{"formula": "tetragonal polymorph of Hf0.5Zr0.5O2 (P42/nmc) with silicon replacing 6.25% of the host cations", "case": "on a (111) polar-phase template at -2% epitaxial strain, in its own energetically favored orientation, one Hf15Zr15Si2O64 quasirandom configuration", "xc": "r2SCAN+rVV10", "remark": "this method missed its lab check; the tetragonal cell is distorted, and is tetragonal only on average", "mean static permittivity (at fixed strain)": 28.9, "static permittivity normal to the film (at fixed strain, with its fourfold axis at about 55° to the film's normal)": 27.7, "lowest principal static permittivity (at fixed strain)": 19.1, "middle principal static permittivity (at fixed strain)": 27.7, "highest principal static permittivity (at fixed strain)": 39.9}
{"formula": "Ga-doped tetragonal (P42/nmc) Hf0.5Zr0.5O2 with Ga on 6.25% of cation sites and compensating vacancies on 1.56% of O sites", "case": "on a (111) polar-phase template at +2% epitaxial strain, in its own energetically favored orientation, one Hf15Zr15Ga2O63 quasirandom configuration", "xc": "r2SCAN+rVV10", "remark": "this method missed its lab check; the tetragonal cell is distorted, and is tetragonal only on average", "mean static permittivity (at fixed strain)": 39.0, "static permittivity normal to the film (at fixed strain, with its fourfold axis at about 55° to the film's normal)": 36.1, "lowest principal static permittivity (at fixed strain)": 18.4, "middle principal static permittivity (at fixed strain)": 44.3, "highest principal static permittivity (at fixed strain)": 54.3}
{"formula": "Nd-doped tetragonal (P42/nmc) HfO2 with Nd on 6.25% of cation sites and compensating vacancies on 1.56% of O sites", "case": "on a (111) polar-phase template at 0% epitaxial strain, in its own energetically favored orientation, one Hf30Nd2O63 quasirandom configuration", "xc": "PBEsol", "remark": "the same calculation in r2SCAN+rVV10 missed its lab check; the tetragonal cell is distorted, and is tetragonal only on average", "mean static permittivity (at fixed strain)": 35.7, "static permittivity normal to the film (at fixed strain, with its fourfold axis at about 55° to the film's normal)": 37.3, "lowest principal static permittivity (at fixed strain)": 24.2, "middle principal static permittivity (at fixed strain)": 33.5, "highest principal static permittivity (at fixed strain)": 49.5}
{"formula": "Hf0.5Zr0.5O2:Er (Pca2₁, 12.5% cation-site substitution, 3.12% of O sites vacant for charge balance)", "case": "σ = 0, single SQS configuration, Hf14Zr14Er4O62", "xc": "r2SCAN", "mean static permittivity (at fixed strain)": 24.6, "static permittivity along the long axis a (at fixed strain)": 20.7, "static permittivity along b (at fixed strain)": 24.7, "static permittivity along the polar axis c (at fixed strain)": 28.4}
{"formula": "Sr-doped tetragonal (P42/nmc) Hf0.75Zr0.25O2 with Sr on 3.12% of cation sites and compensating vacancies on 1.56% of O sites", "case": "σ = 0, single SQS configuration, Hf23Zr8SrO63", "xc": "r2SCAN+rVV10", "remark": "this method missed its lab check; the tetragonal cell is distorted, and is tetragonal only on average; linear only in small fields", "mean static permittivity (at fixed strain)": 31.3, "lowest principal static permittivity (at fixed strain)": 26.5, "middle principal static permittivity (at fixed strain)": 28.7, "highest principal static permittivity (at fixed strain)": 38.7}
{"formula": "TiO2 (rutile)", "case": "(110) film strained 50% of the way to the lattice of RuO2, space group Cmm2, the ideal rutile cell's axes a ≤ b, single domain at 0 K and fixed strain", "xc": "r2SCAN+rVV10 with PBEsol's Born charges and ε∞", "remark": "this method missed its lab check; functionals disagree on how polar it is; the cell is polar, so this may be a frozen ferroelectric's response; undoped rutile TiO2 comes out much too soft", "mean static permittivity": 376, "static permittivity normal to the film": 411, "static permittivity along a": 312, "static permittivity along b": 312, "static permittivity along c": 500}
{"formula": "ZrO2 (Pca2₁) doped with Ce at 6.25% of the cation sublattice", "case": "(001) film, +2% biaxial strain, one Zr30Ce2O64 SQS", "xc": "r2SCAN+rVV10", "remark": "not checked against measurements", "mean static permittivity (at fixed strain)": 28.9, "static permittivity normal to the film (at fixed strain)": 30.7, "mean optical permittivity": 5.18, "static permittivity along the long axis a (at fixed strain)": 23.4, "static permittivity along b (at fixed strain)": 32.5, "static permittivity along the polar axis c (at fixed strain)": 30.7}
{"formula": "monoclinic (P21/c) ZrO2 with Y on 6.25% of the cation sites and compensating vacancies on 1.56% of the O sites", "case": "clamped to the polar phase's (001) plane at +1% biaxial strain, in its own lowest orientation, one quasi-random Zr30Y2O63 cell", "xc": "r2SCAN+rVV10", "remark": "not checked against measurements", "mean static permittivity (at fixed strain)": 20.0, "static permittivity normal to the film (at fixed strain, with its long axis along the film's normal and its twofold axis in the film's plane)": 16.8, "mean optical permittivity": 4.81, "lowest principal static permittivity (at fixed strain)": 16.5, "middle principal static permittivity (at fixed strain)": 21.4, "highest principal static permittivity (at fixed strain)": 22.0}
{"formula": "ZrO2:La (Pca2₁, 6.25% cation-site substitution, 1.56% of O sites vacant for charge balance)", "case": "(111) film, +2% biaxial strain, one Zr30La2O63 SQS", "xc": "PBEsol", "remark": "not checked against measurements", "mean static permittivity (at fixed strain)": 32.3, "static permittivity normal to the film (at fixed strain)": 31.3, "mean optical permittivity": 5.45, "static permittivity along the long axis a (at fixed strain)": 25.0, "static permittivity along b (at fixed strain)": 33.3, "static permittivity along the polar axis c (at fixed strain)": 38.4}
{"formula": "oxygen-deficient Gd-doped rutile TiO2 (2 Ti-site Gd and 1 O vacancy in 16 f.u.)", "case": "lowest-energy arrangement identified, unstressed, P1, a ≤ b in the ideal rutile setting, single-domain constant-strain response at 0 K", "xc": "LDA", "remark": "the same calculation in r2SCAN+rVV10 missed its lab check; the rutile cell is partly reconstructed; the rutile cell can't hold a distortion that may lower it; the cell is polar, so this may be a frozen ferroelectric's response; undoped rutile TiO2 comes out much too soft", "mean static permittivity": 87.8, "static permittivity along a": 61.7, "static permittivity along b": 53.7, "static permittivity along c": 148}
{"formula": "vacancy-compensated Ba-doped Hf0.5Zr0.5O2 (monoclinic, P21/c) with 6.25% Ba on cation sites and 3.12% vacancies on O sites", "case": "on a (001) polar-phase template at -2% epitaxial strain, in its own energetically favored orientation, one Hf15Zr15Ba2O62 quasirandom configuration", "xc": "LDA", "remark": "not checked against measurements", "mean static permittivity (at fixed strain)": 18.1, "static permittivity normal to the film (at fixed strain, with its long axis along the film's normal and its twofold axis in the film's plane)": 16.0, "mean optical permittivity": 5.16, "lowest principal static permittivity (at fixed strain)": 15.5, "middle principal static permittivity (at fixed strain)": 19.1, "highest principal static permittivity (at fixed strain)": 19.7}
{"formula": "(Al,Sc):HfO2, tetragonal P42/nmc, 6.25% Al plus 6.25% Sc cation-site substitution with compensating vacancies on 3.12% of O sites", "case": "σ = 0, single SQS configuration, Hf28Al2Sc2O62", "xc": "PBEsol", "remark": "the same calculation in r2SCAN+rVV10 missed its lab check; the tetragonal cell is distorted, and is tetragonal only on average", "mean static permittivity (at fixed strain)": 28.0, "lowest principal static permittivity (at fixed strain)": 22.4, "middle principal static permittivity (at fixed strain)": 28.4, "highest principal static permittivity (at fixed strain)": 33.3}
{"formula": "polar orthorhombic (Pca21) ZrO2 with Al on 3.12% of the cation sites, Sc on 3.12% of the cation sites and compensating vacancies on 1.56% of the O sites", "case": "stress-free, one quasi-random Zr30AlScO63 cell", "xc": "r2SCAN", "mean static permittivity (at fixed strain)": 26.5, "static permittivity along the long axis a (at fixed strain)": 22.1, "static permittivity along b (at fixed strain)": 27.4, "static permittivity along the polar axis c (at fixed strain)": 30.2}
{"formula": "oxygen-deficient Y-doped rutile TiO2 (2 Ti-site Y and 1 O vacancy in 8 f.u.)", "case": "lowest-energy arrangement identified, coherent (110) epitaxial film on IrO2, Cm, a ≤ b in the ideal rutile setting, single-domain constant-strain response at 0 K", "xc": "PBEsol", "remark": "the same calculation in r2SCAN+rVV10 missed its lab check; the rutile cell is partly reconstructed; functionals disagree on how polar it is; for one orientation of the dopants; the cell is polar, so this may be a frozen ferroelectric's response; undoped rutile TiO2 comes out much too soft", "mean static permittivity": 50.3, "static permittivity normal to the film": 16.1, "static permittivity along a": 25.1, "static permittivity along b": 32.1, "static permittivity along c": 93.6}
{"formula": "B1-MgO/B1-CaO (110) superlattice", "case": "1 and 1 cation planes in turn, stress-free, space group P4/mmm, pseudocubic axes a ≤ b, single domain at 0 K and fixed strain", "xc": "LDA", "remark": "not checked against measurements; r2SCAN+rVV10 misses the rise in permittivity seen in real (Be,Mg)O films", "mean static permittivity": 31.6, "static permittivity normal to the layers": 29.1, "static permittivity along a": 29.1, "static permittivity along b": 29.1, "static permittivity along c": 36.6}
{"formula": "RP-phase Sr3Ti2O7 co-doped with 1 La at the Sr site and 1 Al at the Ti site per 2 f.u.", "case": "lowest arrangement found, stress-free, space group Pm, the ideal Ruddlesden-Popper cell's axes a ≤ b, single domain at 0 K and fixed strain", "xc": "LDA", "remark": "the same calculation in r2SCAN+rVV10 missed its lab check; a very soft mode makes the permittivity uncertain along one axis; functionals disagree on whether it's polar; its symmetry isn't settled", "mean static permittivity": 79.3, "static permittivity along a": 105, "static permittivity along b": 105, "static permittivity along c": 28.4}
{"formula": "tetragonal (P42/nmc) ZrO2 with Ba on 3.12% of the cation sites and Nb on 6.25% of the cation sites", "case": "stress-free, one quasi-random Zr29Nb2BaO64 cell", "xc": "PBEsol", "remark": "the same calculation in r2SCAN+rVV10 missed its lab check; the tetragonal cell is distorted, and is tetragonal only on average; the cell is held, and may deform if free", "mean static permittivity (at fixed strain)": 43.7, "lowest principal static permittivity (at fixed strain)": 22.9, "middle principal static permittivity (at fixed strain)": 50.2, "highest principal static permittivity (at fixed strain)": 57.9}
{"formula": "tetragonal (P42/nmc) ZrO2", "case": "clamped to the polar phase's (011) plane at -2% biaxial strain, in its own lowest orientation", "xc": "PBEsol", "remark": "the same calculation in r2SCAN+rVV10 missed its lab check; functionals disagree widely", "mean static permittivity (at fixed strain)": 58.4, "static permittivity normal to the film (at fixed strain, with its fourfold axis in the film's plane)": 113.4, "lowest principal static permittivity (at fixed strain)": 19.8, "middle principal static permittivity (at fixed strain)": 41.8, "highest principal static permittivity (at fixed strain)": 113.4}
{"formula": "tetragonal (P42/nmc) HfO2 co-doped with 3.12 at.% Si and 3.12 at.% Sn (cation basis)", "case": "σ = 0, single SQS configuration, Hf30SiSnO64", "xc": "r2SCAN", "remark": "the same calculation in r2SCAN+rVV10 missed its lab check; the tetragonal cell is distorted, and is tetragonal only on average", "mean static permittivity (at fixed strain)": 31.4, "lowest principal static permittivity (at fixed strain)": 18.1, "middle principal static permittivity (at fixed strain)": 34.2, "highest principal static permittivity (at fixed strain)": 41.8}
{"formula": "polar orthorhombic (Pca21) HfO2 with La on 3.12% of the cation sites and Nb on 3.12% of the cation sites", "case": "σ = 0, single SQS configuration, Hf30LaNbO64", "xc": "r2SCAN+rVV10", "mean static permittivity (at fixed strain)": 22.1, "static permittivity along the long axis a (at fixed strain)": 19.7, "static permittivity along b (at fixed strain)": 24.1, "static permittivity along the polar axis c (at fixed strain)": 22.6}
{"formula": "HfO2:Al (Pca2₁, 6.25% cation-site substitution, 1.56% of O sites vacant for charge balance)", "case": "(111) film, 0% biaxial strain, one Hf30Al2O63 SQS", "xc": "r2SCAN+rVV10", "remark": "not checked against measurements", "mean static permittivity (at fixed strain)": 23.0, "static permittivity normal to the film (at fixed strain)": 24.5, "mean optical permittivity": 4.63, "static permittivity along the long axis a (at fixed strain)": 19.1, "static permittivity along b (at fixed strain)": 23.2, "static permittivity along the polar axis c (at fixed strain)": 26.7}
{"formula": "Hf0.5Zr0.5O2:Cr (Pca2₁, 6.25% cation-site substitution, 1.56% of O sites vacant for charge balance)", "case": "σ = 0, single SQS configuration, Hf15Zr15Cr2O63", "xc": "LDA", "mean static permittivity (at fixed strain)": 22.6, "static permittivity along the long axis a (at fixed strain)": 19.9, "static permittivity along b (at fixed strain)": 24.3, "static permittivity along the polar axis c (at fixed strain)": 23.5}
{"formula": "Lu-doped tetragonal (P42/nmc) ZrO2 with Lu on 6.25% of cation sites and compensating vacancies on 1.56% of O sites", "case": "on a (001) polar-phase template at 0% epitaxial strain, in its own energetically favored orientation, one Zr30Lu2O63 quasirandom configuration", "xc": "r2SCAN", "remark": "the same calculation in r2SCAN+rVV10 missed its lab check", "mean static permittivity (at fixed strain)": 51.2, "static permittivity normal to the film (at fixed strain, with its fourfold axis in the film's plane)": 67.9, "lowest principal static permittivity (at fixed strain)": 19.6, "middle principal static permittivity (at fixed strain)": 61.1, "highest principal static permittivity (at fixed strain)": 72.9}
{"formula": "Ruddlesden-Popper Ba3Ti2O7", "case": "(001) film at +2% biaxial strain, space group Fmm2, the ideal Ruddlesden-Popper cell's axes a ≤ b, single domain at 0 K and fixed strain", "xc": "r2SCAN+rVV10 with PBEsol's Born charges and ε∞", "remark": "this method missed its lab check", "mean static permittivity": 28.3, "static permittivity normal to the film": 23.2, "static permittivity along a": 30.9, "static permittivity along b": 30.9, "static permittivity along c": 23.2}
{"formula": "P42/nmc tetragonal modification of HfO2", "case": "pinned to the (001) surface mesh of the polar phase at 0% biaxial strain, own lowest-energy film orientation", "xc": "r2SCAN", "remark": "the same calculation in r2SCAN+rVV10 missed its lab check; functionals disagree widely", "mean static permittivity (at fixed strain)": 130.2, "static permittivity normal to the film (at fixed strain, with its fourfold axis in the film's plane)": 194.8, "lowest principal static permittivity (at fixed strain)": 16.5, "middle principal static permittivity (at fixed strain)": 179.2, "highest principal static permittivity (at fixed strain)": 194.9}
{"formula": "monoclinic (P21/c) ZrO2 with Mg on 3.12% of the cation sites and W on 3.12% of the cation sites", "case": "stress-free, one quasi-random Zr30MgWO64 cell", "xc": "LDA", "mean static permittivity (at fixed strain)": 19.9, "lowest principal static permittivity (at fixed strain)": 16.3, "middle principal static permittivity (at fixed strain)": 20.8, "highest principal static permittivity (at fixed strain)": 22.8}
{"formula": "CaTiO3 (perovskite, 8 f.u. cell, 4 Y in place of Ca, 4 Al in place of Ti)", "case": "monodomain at 0 K and constant strain, one unstressed quasi-random configuration, SG P1, pseudocubic lattice parameters a ≤ b ≤ c", "xc": "LDA", "remark": "the same calculation in r2SCAN+rVV10 missed its lab check; the perovskite cell's tilts and polarity may come from its cation order; the cell is polar, so this may be a frozen ferroelectric's response; r2SCAN+rVV10 overestimates undoped CaTiO3's permittivity", "mean static permittivity": 31.3, "static permittivity along a": 32.9, "static permittivity along b": 29.0, "static permittivity along c": 32.0}
{"formula": "polar orthorhombic (Pca21) Hf0.5Zr0.5O2 with Sr on 3.12% of the cation sites and compensating vacancies on 1.56% of the O sites", "case": "(111) film at +2% biaxial strain, one quasi-random Zr16Hf15SrO63 cell", "xc": "PBEsol", "remark": "not checked against measurements", "mean static permittivity (at fixed strain)": 27.1, "static permittivity normal to the film (at fixed strain)": 25.7, "mean optical permittivity": 5.26, "static permittivity along the long axis a (at fixed strain)": 23.1, "static permittivity along b (at fixed strain)": 29.2, "static permittivity along the polar axis c (at fixed strain)": 29.1}
{"formula": "Hf0.5Zr0.5O2:Ca (Pca2₁, 3.12% cation-site substitution, 1.56% of O sites vacant for charge balance)", "case": "σ = 0, single SQS configuration, Zr16Hf15CaO63", "xc": "r2SCAN+rVV10", "mean static permittivity (at fixed strain)": 23.0, "static permittivity along the long axis a (at fixed strain)": 20.0, "static permittivity along b (at fixed strain)": 24.3, "static permittivity along the polar axis c (at fixed strain)": 24.8}
{"formula": "rutile TiO2 with 2 Ca for Ti and 2 O vacancies in 8 formula units", "case": "lowest arrangement found, stress-free, space group Ima2, the ideal rutile cell's axes a ≤ b, single domain at 0 K and fixed strain", "xc": "r2SCAN+rVV10 with PBEsol's Born charges and ε∞", "remark": "this method missed its lab check; the rutile cell is probably only metastable; the rutile cell is partly reconstructed; undoped rutile TiO2 comes out much too soft", "mean static permittivity": 23.4, "static permittivity along a": 19.9, "static permittivity along b": 19.9, "static permittivity along c": 30.5}
{"formula": "t-phase Hf0.5Zr0.5O2 (P42/nmc) doped with 6.25% Ga (cation-site basis) and 3.12% F (anion-site basis)", "case": "σ = 0, single SQS configuration, Hf15Zr15Ga2O62F2", "xc": "r2SCAN+rVV10", "remark": "this method missed its lab check; the tetragonal cell is distorted, and is tetragonal only on average; the cell is held, and may deform if free", "mean static permittivity (at fixed strain)": 53.9, "lowest principal static permittivity (at fixed strain)": 18.5, "middle principal static permittivity (at fixed strain)": 53.5, "highest principal static permittivity (at fixed strain)": 89.7}
{"formula": "polar Pca2₁ orthorhombic Hf0.5Zr0.5O2", "case": "(111) film, +3% biaxial strain, one Hf16Zr16O64 SQS", "xc": "r2SCAN+rVV10", "remark": "not checked against measurements", "mean static permittivity (at fixed strain)": 27.6, "static permittivity normal to the film (at fixed strain)": 25.6, "mean optical permittivity": 4.87, "static permittivity along the long axis a (at fixed strain)": 21.6, "static permittivity along b (at fixed strain)": 30.0, "static permittivity along the polar axis c (at fixed strain)": 31.3}